BaSr2CaSb2O (I4mm) | rSCAN | mean atomic volume 31.4 Å³/atom
Mg3RhAg2 (P4/mmm) | r2SCAN+SOC | formation energy per atom -0.32 eV/atom
RbMgRhCl6(11-20) (P312), d_slab = 6.2 Å | DFT (r2SCAN) | E_vac − E_VBM 7.21 eV
Li3Ba2TaN4(0 0 1) (C2/c), d_slab = 19.2 Å | hybrid DFT (HSE06) | surface energy σ 0.89 J/m²
ScIrGa (P-62m), (10-10) surface, 6.1 Å film | TASK (remark: doubtful) | work function Φ 3.11 eV
hexagonal VB2, point defect W_V, 1 in every 8 substituted | DFT (PBEsol) | substitutional energy 1.81 eV
M-type GdTaO4(0 1 0), d_slab = 5.5 Å | DFT (r2SCAN) | E_vac − E_VBM 7.28 eV
Mg2Ni3In3 (P6_3/mcm), point defect Si_In, 1 in every 12 substituted | DFT (PBEsol) | substitutional energy -0.51 eV